Simulation summary

## MoRh2Co (space group I4/mmm), (100) surface, 7.5 Å film
GGA-PBEsol results
electron work function: 4.78 eV

## ScLaC(010) surface (space group Pmmn, No. 59), film thickness 18.3 Å
HSE results
electron work function: 2.64 eV

## SnNbHf(001) surface (space group I4/mmm, No. 139), film thickness 15.2 Å
GGA-PBEsol results
electron work function: 3.81 eV

## AgP2VS6, point defect P_S^× (site 3 of 3) in a sheet, 20-atom host supercell
GGA-PBEsol results
remark: not the ground state
electron work function: 5.55 eV

## Zr6AlAs2, (10-10) film, about 13 Å thick (on the ordered crystal's own axes), with Hf for the outermost Zr
HSE results
electron work function: 3.50 eV

## GaCu2AgS4(010) surface (space group Pmn2_1, No. 31), film thickness 12.7 Å
r²SCAN results
electron work function: 5.66 eV

## CuAgScY(110) surface (space group F-43m, No. 216), film thickness 4.8 Å
DFT-LDA results
electron work function: 2.79 eV

## MoRu6Al5 (space group Immm), (001) surface, 12.7 Å film
DFT-LDA results
electron work function: 4.77 eV

## Ta2Ge(100) surface (space group Pnma, No. 62), film thickness 10.2 Å
r²SCAN results
electron work function: 3.66 eV

## Pt3W(001) surface (space group Pmmn, No. 59), film thickness 9.7 Å
r²SCAN results
electron work function: 5.27 eV

## YHf4Ru5 (space group P4/mmm), (101) surface, 12.7 Å film
GGA-PBEsol results
electron work function: 3.71 eV

## Ru2MoTi3(110) surface (space group P4/mmm, No. 123), film thickness 8.7 Å
BLYP results
electron work function: 3.62 eV

## In5Ag, (110)-cut slab, ~9 Å thick
DFT-LDA results
electron work function: 4.26 eV

## Ti3SiC(001) surface (space group Pnma, No. 62), film thickness 5.9 Å
HSE results
electron work function: 4.11 eV

## Zr3As2, (001)-cut slab, approximately 10 Å thick, with Ta on the outermost Zr sites
HSE results
electron work function: 4.14 eV

## PdY5Te4(110) surface (space group I4/m, No. 87), film thickness 13.4 Å
r²SCAN results
electron work function: 3.33 eV

## NbHfCN(11-20) surface (space group P3m1, No. 156), film thickness 6.2 Å
r²SCAN results
electron work function: 3.95 eV

## K2PdTe2 (space group Immm), (100) surface, 12.0 Å film
TASK results
electron work function: 2.98 eV

## Hf3Ti2In (space group Cmmm), (010) surface, 13.2 Å film
HSE results
electron work function: 3.86 eV

## SrHfPd2 (space group P4/mmm), (110) surface, 7.2 Å film
optB88-vdW results
electron work function: 2.40 eV

## Mg4Ca3(0001) surface (space group P6_3/m, No. 176), film thickness 10.9 Å
DFT-LDA results
electron work function: 2.50 eV

## Cu3AgPd2(101) surface (space group P4/mmm, No. 123), film thickness 11.4 Å
r²SCAN results
electron work function: 4.53 eV

## CuZrLa(001) surface (space group Cmcm, No. 63), film thickness 9.9 Å
BLYP results
electron work function: 2.26 eV

## AlCo(11-20) surface (space group P3m1, No. 156), film thickness 8.0 Å
GGA-PBEsol results
electron work function: 4.23 eV

## L12 Cu3Pd(311) surface (space group Pm-3m, No. 221), film thickness 6.6 Å
r²SCAN results
electron work function: 4.67 eV

## CoRu3Sc4(100) surface (space group I4/mmm, No. 139), film thickness 6.7 Å
HSE03 results
electron work function: 4.04 eV

## Ni4NbP2(001) surface (space group P4_2/mnm, No. 136), film thickness 8.8 Å
SOGGA results
electron work function: 4.71 eV

## C40 NbSi2 (space group P6222), (0001) surface, 13.1 Å film
r2SCAN+rVV10 results
electron work function: 4.11 eV
expt.: NbSi2 (P6222): work function 4.19 eV (298 K)

## HfPd2Cu (space group P4/mmm), (110) surface, 7.1 Å film
r2SCAN+rVV10+SOC results
remark: doubtful
electron work function: 4.46 eV

## NbYSi(001) surface (space group I4/mmm, No. 139), film thickness 15.5 Å
GGA-PBEsol results
electron work function: 2.69 eV

## Pt2Th(100) surface (space group I4/mmm, No. 139), film thickness 6.2 Å
GGA-PBEsol results
electron work function: 3.95 eV

## CuSr2(010) surface (space group C2/m, No. 12), film thickness 6.4 Å
HSE results
remark: doubtful
electron work function: 2.81 eV